Simulation summary

Ge9 Si1 (space group I-4m2, tetragonal) by r2SCAN meta-GGA → average volume per atom 23 Å^3/atom
BaCaZr2O6 (space group P4/mmm), on the lattice of BaSrZr2O6 by HSE06@PBE → theoretical band gap 5.1 eV
zinc-blende gallium(III) antimonide (space group F-43m, cubic), at 2 gigapascals by PET-MAD-S 1.6 (machine-learned potential) → enthalpy referenced to the hexagonal wurtzite (WZ) structure -13.62 meV per atom
1T-HfS2 (space group P-3m1), -1% biaxial strain in the (0001) plane by PBE+D3(BJ) → strain energy 2.815 meV per atom, ⟨σ∥⟩ (tension positive) -1.764 GPa
C3 Si2 Ta1 (space group P3m1, trigonal) by DFT (PBE) (remark: doubtful) → DOS within ~0.4 eV of EF 0.201 states/eV per atom
Hf1 O3 Zn1 (space group R3c, rhombohedral), biaxially strained by +2% in the (11-20) plane by DFT (PBEsol) → me* 0.37 mₑ
B1 In1 N2 (space group P-4m2, tetragonal) by DFT (PBE) → min. optical phonon freq. at Γ (imag. as negative) 238.8 1/cm
rock-salt niobium(IV) carbide (space group Fm-3m, cubic), biaxially strained by -1.6% in the (001) plane by DFT (PBEsol) → mass density 8.162 g/cm³, average nearest-neighbor distance ⟨dNN⟩ 2.186 Å, minimum first-shell distance around C 2.186 Å, distance from C to its farthest first-shell neighbor 2.234 Å, strain perpendicular to the (001) plane 0.547 % [experiment: unstrained NbC (Fm-3m): density 7780 kg/m³ (298 K)]
Pb2LaTaO6 (space group C2/m), on the lattice of Ba2LaTaO6 by DFT (PBE) → average nearest-neighbor distance ⟨dNN⟩ 2.184 Å, mean Pb-site bond distance (CN = 5) 2.642 Å
Ga3Al3As5Sb (space group P3m1), +2% biaxial strain in the (0001) plane by DFT-LDA → average volume per atom 24 Å^3/atom
C2 Ta1 Ti1 (space group P4/mmm, tetragonal) by DFT (PBEsol) → DOS within ~0.2 eV of EF 0.295 states/eV per atom, avg. Fermi velocity vF 6.873 10⁵ m/s
BP (boron monophosphide) (space group P-6m2, hexagonal), (0001)-plane biaxial strain: +2%, cell clamped out of plane by rev-vdW-DF2 → average nearest-neighbor distance ⟨dNN⟩ 1.890 Å, minimum first-shell distance around B 1.890 Å, distance from B to its farthest first-shell neighbor 1.890 Å